## Mg in place of Al paired with a vacancy of N at the 180° domain wall on (10-10) in wurtzite AlN, the zigzag inversion boundary IDB*, charge +2, defect at (0.333, 0.667, 0) and (0.333, 0.667, -0.5) of the non-polar parent's cell, one defect per 93 Å² of wall, wall moving held flat
LDA on r2SCAN+rVV10 geometries results
remark: not checked against measurements
total barrier to moving the same area of domain wall with no defect present: 2.976 eV

## amorphous 2:1:2 indium-gallium-zinc oxide, O atom (bonded to 2 Ga and 1 Zn; 2.86 Å from the defect) at an O vacancy holding one H (charge -1; as H on metal; the missing O was bonded to 1 In, 1 Ga and 2 Zn; nearest metals Ga at 1.5 Å, In at 1.9 Å, Zn at 2.2 Å, In at 3.0 Å and In at 3.6 Å)
LAK on r2SCAN geometries results
remark: such values missed their lab check; a learned potential made the glass; metals trap two of the electrons, and in HSE06 such forms are almost never as stable as charge +1
NQCC C_Q for ¹⁷O: 4.95 MHz

## Al(100) surface carrying 0.8 adsorbed oxygen atoms per nm², with no termination before adsorption, reaction O(g) → O(surface), A = 1.27 nm² per surface cell
r2SCAN+rVV10 results
remark: this method missed its lab check; a rebuilt layer, which a real surface needn't reach
ΔE_r averaged over coverage from 0 to this value: -6.91 eV

## Al2SiO5 glass, one triplet O2 molecule
PBE0-D3(BJ) on r2SCAN+rVV10 geometries results
remark: not checked against measurements; a learned potential made the glass; the search can miss sites where the gas takes an electron or reacts; in some cells counted from a lower form of the glass
migration barrier from the lowest-energy site to the highest saddle point on the most favorable path through the glass, median across 5 simulation cells: 2.15 eV

## RuAl [Pm-3m], Al on Ru's site paired with interstitial Ru, lowest such form found
r2SCAN + dilute-defect thermodynamics results
remark: not checked against measurements; uses lower magnetic states in which it wasn't relaxed
apparent activation energy of defect formation at 300 °C in the perfectly stoichiometric compound: 5.19 eV
apparent defect formation energy at 300 °C, 0.2 at.% excess Al: 4.70 eV
apparent defect formation energy at 300 °C, 0.2 at.% excess Ru: 5.67 eV

## lone Cu adatom on F/Si(111) with every first-layer Si atom bearing one F
r2SCAN+rVV10 results
remark: may depend on the cell and k-mesh; an idealized termination
shortest interatomic distance to F at the top of the lowest hopping barrier: 2.17 Å
perpendicular height at the transition state for the most favourable hop, referenced to the clean surface's highest atom: -0.12 Å
Hirshfeld spin moment (absolute value) of the diffusing adatom at the top of the lowest hopping barrier: 0.00 μB

## Ir(111)-(2×2) with 0.25 ML of O in fcc sites, C atom (in CH3Ga; bonded to 3 H and Ga) of reacted GaMe3 (split into CH3Ga (on Ir) and 2 × CH3 (on Ir)), at a coverage of 0.98/nm²
r2SCAN ΔSCF on r2SCAN+rVV10 geometries results
remark: its lab check passed, but had no case like this; other products may be lower
C 1s BE (vs. E_F, one-point calibration to experiment): 283.68 eV

## Ge [P63/mmc], Hf on Ge's site at the I3 (T2) stacking fault on (0001), charge 0
r2SCAN (VASP) results
Q_Bader(Hf), site nearest the fault plane: 1.5 e
minimum Hf–Ge separation for the site nearest the fault plane: 2.590 Å
Hf off-site displacement (site nearest the fault plane): 0.03 Å
Q_Bader(Hf), far from the fault: 1.5 e
distance from Hf to its nearest Ge neighbor in the bulk-like region far from the fault: 2.594 Å
Hf off-site displacement (far from the fault plane): 0.01 Å

## the reaction Si2H6* → SiH3SiH2* + H* on Si-terminated tetragonal MoSi2(112) precovered with 16.9 Si per nm², 1.24 nm² cell
r2SCAN+rVV10//rev-vdW-DF2 results
remark: the same calculation in rev-vdW-DF2 missed its lab check on clean surfaces' barriers; the surface itself rearranges; the layer rearranges into a lower form than its reference; the layer has a lower arrangement that the search missed; counts from the reactant's rearranged layer
activation energy (E_a) relative to the adsorbed reactant state: 0.43 eV
reverse activation barrier from the separately adsorbed products: 1.99 eV

## hydroxylated (-111) surface of monoclinic HfO2 with 2.3 terminal OH/nm² and 2.3 bridging OH/nm², band of the O-H stretch of hydrogen-bonded OH bonded to two Hf (the 2nd highest in wavenumber of 3 such; one mode per cell) at the reacting site after the step (O)2HfCl2* + H2O → (O)2HfCl(OH)* + HCl (earlier: HfCl4 binds at O-H and loses Cl as HCl, then the grafted group loses Cl as HCl to another O-H), A_cell = 1.3 nm²
DFT (PBEsol) results
remark: such values missed their lab check in r2SCAN+rVV10; the product may have lower forms
harmonic vibrational wavenumber ν̃: 2673 cm-1

## amorphous SiO2 with 4.1 Si-CH3 per nm², band of the antisymmetric C-H stretch of CH3 bonded to Si (11 modes per cell), A_cell = 1.5 nm²
r2SCAN+rVV10 results
remark: not checked against measurements; one small patch, and a learned potential made the glass
IR intensity per cell with the field normal to the surface: 9.2 km/mol

## model 2 of an amorphous SiO2 film on amorphous InGaZnO4, Si atom (bonded to 3 O at 1.62 to 1.64 Å and 1 Si at 2.49 Å; 1.5 Å from the defect's centre; 4.9 Å into the amorphous SiO2 from the interface) at an O vacancy (charge 0; 4.4 Å into the amorphous SiO2 from the interface) in a stack
PBEsol ΔSCF on HSE06 geometries results
remark: atoms' shifts narrowly missed their lab check; one small model of the interface; the frozen core made Si's shifts 12% too large in test molecules
Si 2p core-level shift (CLS) referenced to the same atom in the defect-free cell: -0.59 eV
Si 2p core-level shift in the initial-state approximation, with respect to the same atom in the absence of the defect: -0.07 eV
final-state contribution to the Si 2p core-level shift relative to the same atom without the defect: -0.52 eV